ordered Hf0.5Zr0.5I3 (space group P31m, #157); HSE06; calculated min. direct gap: 0.88 eV
sodium tin sulfide Na2SnS3 (space group C2/m, #12); HSEsol; calculated min. direct gap: 2.83 eV; ρ: 3.48 g/cm³; energy relative to competing phases: -38 meV per atom; vs experiment: Na2SnS3 (α (low-temperature), monoclinic, C2/c): density 3.43 g/cm³ (calculated from X-ray cell)